Simulation summary

transition-state theory on optB88-vdW//r2SCAN+rVV10 predicts that the reaction [C2H3O2]* + AlMe3 → Me* + [C2H3O2]AlMe2 (AlMe3 = trimethylaluminium) at a full inhibitor layer of acetic acid (bound by AcOH + OH* → C2H3O2* + H2O; 3.4 per nm²) on a-SiO₂ (4.1 OH/nm²) (1.45 nm² supercell, gas pressure 10 Pa) (remark: not checked against measurements; from a constrained structure, not a true saddle; one patch of a glass that a learned potential made; the slab has a lower form; with estimated vibrations) has a log10 of the first-order rate constant for reaction of the adsorbed species, in s⁻¹, at 250 °C of 1.7.